Calculated properties

Formula, Space group, Case, Theory, Remark, Result
SrPbTeO6, P312, "neutral interstitial lead, supercell size: 27 atoms, reference: pure elements", r2SCAN meta-GGA, -, defect formation energy 0.44 eV
ScTi2PtN, I4/mcm, -, HSE06 hybrid DFT, -, theoretical band gap 0.00 eV
SmAgPb, P63mc, "(10-10) surface, 8.5 Å film", DFT (PBEsol), -, work function 4.32 eV
Pb4At7I, Cm, -, r2SCAN meta-GGA, doubtful: it includes the strain energy of another functional's geometry, energy of mixing from PbAt2 and PbI2 in the P63mc structure 0.005 meV/atom
KRbReBr6, F-43m, -, DFT-LDA, not the ground state, theoretical band gap 0.22 eV
Sr2InReO6, P21/c, -, DFT (PBEsol), -, bulk modulus 157 GPa
Mg8Au3Bi2 (010) surface, Cmmm, film 7.3 angstroms in thickness, HSE12s, -, theoretical band gap 0.00 eV
Ag2HgGeSSe3 (010) surface, Cm, film 16.6 angstroms in thickness, WC, -, ionization energy 5.61 eV
CaMg2Pd9, P4/mmm, "Pb substituting for Mg, 1 in 4", r2SCAN meta-GGA, -, substitution energy 0.75 eV
Fe4Co3Pd (100) surface, I4/mmm, film 3.8 angstroms in thickness, HSE06 hybrid DFT, -, work function 4.60 eV
RbC (010) surface, Pnma, film 11.7 angstroms in thickness, r2SCAN meta-GGA, doubtful: it includes the strain energy of another functional's geometry, surface energy 0.29 J/m2
MgAu2Ga, P63/mmc, "Al substituting for Ga, 1 in 8", r2SCAN meta-GGA, -, lattice constant a 4.383 Å; lattice constant c 8.675 Å; mean distance from the doped site to its 6 nearest neighbours 2.617 Å; change in volume per atom -0.141 %
Eu2PI (11-20) surface, R-3m, film 6.4 angstroms in thickness, DFT (PBEsol), -, density of states within about 0.2 eV of the Fermi level 1.813 states/eV per atom; spin polarisation near the Fermi level 99.99 %; largest spin moment on one atom 6.848 μB
CaPd4Ge2, P42/mnm, "(001) surface, 3.9 Å film", HSE06 hybrid DFT, doubtful: it includes the strain energy of another functional's geometry, surface energy 1.30 J/m2
Ca2N, -, "(11-20)-oriented film, thickness ≈ 7 Å, Mg substituted for the outermost Ca", DFT (PBEsol), -, theoretical band gap 0.00 eV
Nb2Sn3S10, C2/m, -, PET-MAD-S 1.6+D3(BJ) (machine-learned potential), -, bulk modulus 35 GPa
Sn2PtS6, R-3, "freestanding sheet, 2-layer", DFT-LDA, -, electron affinity 4.94 eV
V2W, Fd-3m, "neutral tungsten vacancy, W-rich limit, 24-atom supercell", DFT (PBEsol), -, defect formation energy 5.82 eV
Ti2Co, I4/mmm, "(100) surface, 11.8 Å film", HSE06 hybrid DFT, -, net moment 0.32 μB/atom
Au3Ag2Zn2, C2/m, "copper substitutional on zinc, 1 in every 8 substituted", r2SCAN meta-GGA, -, substitution energy 0.40 eV
GaAl2As2Sb, Imm2, -, r2SCAN meta-GGA, -, volume 24.8 Å³/atom
YTlSeTe (11-20) surface, P-6m2, film 4.2 angstroms in thickness, HSE06 hybrid DFT, -, surface energy 0.35 J/m2
IrSn2, Fm-3m, "In substituting for Ir, 1 in 8", r2SCAN meta-GGA, -, lattice constant a 6.446 Å; mean distance from the doped site to its 8 nearest neighbours 2.973 Å; change in volume per atom 4.017 %
La3Pt2Si4, C2/m, "neutral La vacancy (site 1 of 2), 27-atom cell", HSE06 hybrid DFT, -, density of states within about 0.4 eV of the Fermi level 0.441 states/eV per atom